Simulation summary

orthorhombic Au5Ag6Zn [Immm] | GGA-PBEsol | lowest ω_opt(Γ) (< 0 if imaginary) 51.28 1/cm
cubic Cr4AlTe8 [F-43m] | GGA-PBEsol | lowest ω_opt(Γ) (< 0 if imaginary) 56.21 1/cm
tetragonal Rb2NbO3F [I4mm] | GGA-PBEsol | lowest ω_opt(Γ) (< 0 if imaginary) -50.91 1/cm
CaScPt2Ga2 [P-3m1] | PET-OMAD-S (machine-learned potential) | lowest ω_opt(Γ) (< 0 if imaginary) 64.78 1/cm
tetragonal Cu2ZnCl4 [I-42m] | PET-OMat-S (machine-learned potential) | lowest ω_opt(Γ) (< 0 if imaginary) 43.75 1/cm
tetragonal BaPd2InAl [P4/nmm] | PET-OMAD-S (machine-learned potential) | lowest ω_opt(Γ) (< 0 if imaginary) 47.53 1/cm
monoclinic Fe8Co2Si [C2/m] | GGA-PBEsol | lowest ω_opt(Γ) (< 0 if imaginary) 145.5 1/cm
tetragonal Fe2Ni3Cu [P4/mmm] | EAM (force field) | lowest ω_opt(Γ) (< 0 if imaginary) 99.21 1/cm
AuSn5Sb4 [I4/mmm] | GGA-PBEsol | lowest ω_opt(Γ) (< 0 if imaginary) 15.97 1/cm
trigonal Rb2AgRhCl6 [P-3m1] | PET-OMat-S+D3(BJ) (machine-learned potential) | lowest ω_opt(Γ) (< 0 if imaginary) 48.18 1/cm
Y6CoCu5 [Immm] | GGA-PBEsol | lowest ω_opt(Γ) (< 0 if imaginary) 50.89 1/cm
cubic MgRhCuSn [F-43m] | SevenNet-l3i5 (machine-learned potential) | lowest ω_opt(Γ) (< 0 if imaginary) 80.23 1/cm
SrSnS3 [R-3] | MACE-MPA-0+D3(BJ) (machine-learned potential) | lowest ω_opt(Γ) (< 0 if imaginary) 73.08 1/cm
tetragonal NbWO4 [I41md] | GGA-PBEsol | lowest ω_opt(Γ) (< 0 if imaginary) 135.4 1/cm
La6GaSn2 [P-62m] | PET-OMAD-S (machine-learned potential) | lowest ω_opt(Γ) (< 0 if imaginary) 21.66 1/cm
tetragonal V2MnRu3 [P4/mmm] | MACE-MPA-0 (machine-learned potential) (remark: not the ground state) | lowest ω_opt(Γ) (< 0 if imaginary) 106.7 1/cm
tetragonal Cd4HgO5 [I4/m] | SevenNet-0 (machine-learned potential) | lowest ω_opt(Γ) (< 0 if imaginary) 74.04 1/cm
hexagonal Fe3Pt [P63/mmc] | MEAM (force field) | lowest ω_opt(Γ) (< 0 if imaginary) 68.89 1/cm
cubic ScZrZn2 [Fm-3m] | DFT-LDA | lowest ω_opt(Γ) (< 0 if imaginary) 136.8 1/cm
tetragonal CaMgSi2P4 [I-4] | PET-OMat-S (machine-learned potential) | lowest ω_opt(Γ) (< 0 if imaginary) 93.44 1/cm
cubic NbMnFeAl [F-43m] | SevenNet-0 (machine-learned potential) | lowest ω_opt(Γ) (< 0 if imaginary) 171.7 1/cm
antifluorite K2IrBr6 | MACE-MPA-0 (machine-learned potential) | lowest ω_opt(Γ) (< 0 if imaginary) -26.97 1/cm
tetragonal NaLi2AgI4 [I-42m] | PET-MAD-S 1.6+D3(BJ) (machine-learned potential) | lowest ω_opt(Γ) (< 0 if imaginary) 27.49 1/cm
monoclinic Ru2Ir3Co2 [C2/m] | GGA-PBEsol | lowest ω_opt(Γ) (< 0 if imaginary) 98.75 1/cm